Calculated properties

| Compound | System | Method | Remark | Binding energy (positive if bound) relative to interstitial H 6.2 Å into the orthorhombic Hf0.5Zr0.5O2 (Fermi level at mid-gap of orthorhombic Hf0.5Zr0.5O2) [eV] | Binding energy (positive if bound) relative to interstitial H 6.2 Å into the orthorhombic Hf0.5Zr0.5O2 (Fermi level at the CBM of orthorhombic Hf0.5Zr0.5O2) [eV] |
|---|---|---|---|---|---|
| an O vacancy with added H near the interface of orthorhombic Hf0.5Zr0.5O2(100) on amorphous SiO2 | 5.9 Å into the orthorhombic Hf0.5Zr0.5O2 from interface 1 | HSE06 hybrid DFT | one site in one model; not checked against measurements | 0.55 | -0.18 |